First-principles data

Cl at a vacancy trap on the C sublattice of Ti<sub>2</sub>CN [I4<sub>1</sub>/amd] (Cl next to 6 Ti, 5 N and 7 C, with one N shifted from its own site onto an C site) was studied in DFT (r2SCAN), where its Cl vibrational energy ħω (lowest of three modes, frozen host lattice) equals 42 meV, its energy quantum of the second-highest of the three localised chlorine vibrations with the host held fixed equals 43 meV and its highest Cl vibrational frequency ħω in the rigid-lattice approximation equals 44 meV.